Computed values

ordered Zr<sub>2</sub>Se<sub>2.5</sub>S<sub>0.5</sub> [#12] by HSE -> calculated band gap 0.00 eV
C<sub>14</sub>H<sub>18</sub>Br<sub>2</sub>N<sub>2</sub>Pd [#2] by r²SCAN+rVV10 shifted to the HSE06 gap -> direct optical absorption onset E<sub>onset</sub> at 1 μm⁻¹ 4.09 eV, calculated onset–gap separation (E<sub>onset</sub> − E<sub>gap</sub>) 0.40 eV, direct optical absorption onset E<sub>onset</sub> at 10 μm⁻¹ 4.73 eV, direct contribution to the absorption coefficient at 589 nm 0.00 per μm, photovoltaic efficiency limit of a 0.5 μm film from direct optical transitions 0.1 %
Dy3ReO7 [C2221] by r²SCAN -> c-axis hole effective mass 1.6 m₀, effective hole mass parallel to b 4.6 m₀, effective mass of holes in the a direction 7.8 m₀
BaRh<sub>2</sub>GaAs [#107] by r²SCAN -> imaginary dielectric function ε<sub>2</sub> (interband only) at 3 eV 12, imaginary dielectric function ε<sub>2</sub> (interband only) at 5 eV 5.0
Sc<sub>2</sub>Pd<sub>3</sub>Au<sub>2</sub> [#12] by r²SCAN -> ρ × λ (worst axis) 24.8 ×10⁻¹⁶ Ω m²
Ta2Co3Rh3 [Pmmm] by r²SCAN -> single-crystal elastic constant C44 182 GPa, single-crystal elastic constant C55 160 GPa, single-crystal elastic constant C66 153 GPa
BaScZn<sub>10</sub> [#47] by r²SCAN -> average partial charge on barium by Bader partitioning 1.10 e, average partial charge on scandium by Bader partitioning 1.53 e, average partial charge on zinc by Bader partitioning -0.26 e
TiMoB4 [Immm] by r²SCAN -> density of states at the Fermi level 0.30 per eV per atom
Ta2Ge [I4/mcm] by r²SCAN -> modulus of rigidity (G) 97.4 GPa, E-modulus 254 GPa, Poisson's ratio 0.30, calculated density 14.4 g cm⁻³, bulk modulus 214 GPa, universal anisotropic index 0.40
K<sub>2</sub>RaAm<sub>2</sub>O<sub>7</sub> [#139] by r²SCAN -> V<sub>zz</sub>(K) -1.08 ×10²¹ V/m², η of the EFG at K 0.00, K quadrupolar coupling constant C<sub>Q</sub> (absolute value) 1.57 MHz, highest NQR transition frequency for K 0.787 MHz, V<sub>zz</sub>(Ra) -4.24 ×10²¹ V/m², η of the EFG at Ra 0.00
C17H8Br2O3 [C2/c] by r²SCAN+rVV10 -> effective mass of electrons at an angle of 8° to the crystallographic c axis 4.5 m₀, electron effective mass along b 7.7 m₀, effective electron mass at 8° to the a* axis 11 m₀
Y<sub>2</sub>GeBr<sub>2</sub> [#164] by r²SCAN+rVV10 -> energy separation ΔE to the next valence band 0.00 eV
Mn<sub>2</sub>NiRhN [#123] by r²SCAN -> Ni quadrupolar coupling constant C<sub>Q</sub> (absolute value) 6.29 MHz, highest NQR transition frequency for Ni 3.15 MHz, V<sub>zz</sub>(Rh) 3.58 ×10²¹ V/m², η of the EFG at Rh 0.00, V<sub>zz</sub>(N) 2.40 ×10²¹ V/m², η of the EFG at N 0.00
ZnInMoO4 [Imma] by HSE -> calculated band gap 1.61 eV
Y<sub>2</sub>Ni<sub>3</sub>ZnSn<sub>4</sub> [#115] by r²SCAN -> reflectivity at 450 nm 45 %, reflectivity at 550 nm 46 %, reflectivity at 633 nm 48 %, reflectivity at 650 nm 48 %
C<sub>13</sub>H<sub>13</sub>CuKN<sub>2</sub>O<sub>3</sub>S [#2] by r²SCAN+rVV10 -> m<sub>h</sub>* at 24° from [1−10] 7.0 m₀, m<sub>h</sub>* at 9° from [01−1] 24 m₀, m<sub>h</sub>* at 13° from [111] 47 m₀